At the RPBE level, intergranular diffusion of Cl along the Σ9 (221)[1-10] symmetric tilt boundary in fcc Ir (remark: the same calculation in r2SCAN missed its lab check) shows an energy of the substitutional Cl above the most stable state of Cl there of 0.00 eV, an energy of the pair of substitutional Cl and a vacancy on Ir sites above the most stable state of Cl there of 0.23 eV and an energy of the Cl interstitial or interstitialcy above the most stable state of Cl there of 1.70 eV.
At the DFT (PBEsol) level, Cl diffusion along the coincidence interface of Mo(110) with N-terminated wurtzite AlN(000-1) (domain-matched at 6:5 surface unit cells, 19.5° twist, AlN carrying strains of 1.4% and -0.6%) (remark: the same calculation in r2SCAN missed its lab check; an idealized interface) shows an energy of the substitutional Cl above the most stable state of Cl there of 0.00 eV and an energy of the pair of substitutional Cl and a vacancy on Mo sites above the most stable state of Cl there of 0.37 eV.
At the rev-vdW-DF2 level, Cl diffusion in Rh (bulk) (remark: the same calculation in r2SCAN missed its lab check) shows an energy of the substitutional Cl above the most stable state of Cl there of 0.00 eV and an energy of the pair of substitutional Cl and a vacancy on Rh sites above the most stable state of Cl there of 0.68 eV.